formula  space group  system  functional  remark  result  measured
Ga3AlB2N6  Cm  at 12 GPa  DFT-PBE  -  theoretical smallest direct gap 3.111 eV  -
α-CdSO4  -  -  rSCAN  -  theoretical smallest direct gap 3.843 eV  -
MoReS2Te2  Imm2  +1% biaxial strain in the (010) plane  DFT-PBEsol  -  volume 21.6 Å³ per atom  -
In2GaAlN4  I-4  +3% biaxial strain in the (001) plane, other dimensions held  GFN1-xTB (tight binding)  -  energy relative to the unstrained cell 14.77 meV/atom; mean in-plane stress, positive in tension 5.076 GPa  -
LaFe4Sb12  Im-3  +0.75% biaxial strain in the (111) plane  MACE-MPA-0 (machine-learned potential)  -  energy relative to the unstrained cell 1.327 meV/atom; mean in-plane stress, positive in tension 1.242 GPa  -
TiWCu6  Pmm2  -  rSCAN  -  density of states within about 0.2 eV of the Fermi level 0.361 states/eV per atom  -
CaMgZn4As4  P2/m  -  PET-MAD-S 1.6+D3(BJ) (machine-learned potential)  without LO-TO splitting  top optical phonon 234 cm⁻¹  -
Cd2AsI  P-6m2  -  MACE-MPA-0 (machine-learned potential)  without LO-TO splitting  top optical phonon 133 cm⁻¹  -
MgSnO3  Pm-3m  -  WC  -  theoretical smallest direct gap 1.931 eV  -
WO3  Cmcm  -1% uniaxial strain along [100]  DFT-r2SCAN  -  theoretical band gap 1.66 eV  unstrained WO3 (monoclinic): band gap = 2.6 eV (approximate value)
Na2Bi2S3Te  Cm  +1.6% uniaxial strain along [100], other dimensions held  PBE0@PBE  -  theoretical band gap 2.37 eV  -
ZrW3TiC5  R3m  -1.2% biaxial strain in the (0001) plane  DFT-PBEsol  -  volume 10.5 Å³ per atom  -